Computed values

## a-HfO2 functionalized with OH at 6.7 groups/nm², surface Hf atom (bonded to 6 O, and to N of the adsorbate; 3.0 Å below the adsorbate-free surface's top heavy atom) beside intact adsorbed aniline, surface coverage 0.84 nm⁻²
r2SCAN ΔSCF on r2SCAN+rVV10 geometries results
remark: its lab check passed, but had no case like this; one small patch, and a learned potential made the glass; less sure for a transition metal in a compound
core-level Hf 4f7/2 binding-energy shift (relative to the substrate's own line): 0.31 eV
initial-state part of the Hf 4f7/2 shift (relative to the substrate's own line): 0.22 eV
final-state (screening) part of the Hf 4f7/2 shift (relative to the substrate's own line): 0.09 eV